Crystal, System, Theory, Minimum adsorbate–surface Cl–Co distance [angstrom], Longest intra-adsorbate Co-N bond length [angstrom], Longest intra-adsorbate C-N bond length [angstrom], C–C bond distance in the adsorbate [angstrom], Longest intra-adsorbate Co-Cl bond length [angstrom]
Co(tmeda)Cl2 adsorbed on Co/Si-terminated CoSi(100) precovered with 6.4 Cl per nm², "1.56 nm² cell, tmeda: tetramethylethylenediamine", rev-vdW-DF2, 2.24, 2.13, 1.49, 1.52, 2.26